Li2BrI (R3m, rhombohedral) was studied in PBEsol (remark: without LO-TO splitting), where its highest Γ-point phonon frequency equals 353 cm-1.

Co2Zn3O5 (P-1, triclinic) was studied in PBE+U, where its a-axis length equals 4.327 Å, its lattice parameter b equals 5.274 Å and its c equals 5.283 Å.

Within r2SCAN, SnSiO4 (Cmmm, orthorhombic) (+4.5% [001]/[010] shear strain) is found to have a mean nearest-neighbour (NN) spacing of 1.821 Å, a shortest Sn–neighbor distance in the first coordination shell of 2.013 Å and a maximum distance from Sn to its first-shell neighbors of 2.070 Å.

Within optB88-vdW, Al4PAs3 (P-43m, cubic) is found to have a frequency of the lowest Γ-point optical mode (negative values denote imaginary frequencies) of 104.0 cm-1.

Within PBE+D3(BJ), MoCrO6 (Pm, monoclinic) is found to have a frequency of the lowest Γ-point optical mode (negative values denote imaginary frequencies) of 69.87 cm-1.

Within SCAN, Sr4Nb2O9 (P-3m1, trigonal) (remark: doubtful: it includes the strain energy of another functional's geometry) is found to have a formation energy of -3.20 eV atom⁻¹.

WTeMo2O12 (I4mm, tetragonal) was studied in PBE, where its a-axis length equals 7.606 Å, its c equals 7.769 Å, its ρ_calc equals 5.137 g/cc, its mean nearest-neighbour (NN) spacing equals 1.864 Å, its shortest Te–neighbor distance in the first coordination shell equals 1.915 Å and its maximum distance from Te to its first-shell neighbors equals 1.965 Å.

Within PBE+D3(BJ), AuBr (Fm-3m, cubic) is found to have an average DOS within approximately ±0.2 eV of the Fermi level of 0.399 states/eV per atom and an avg. Fermi velocity vF of 4.555 10⁵ m/s.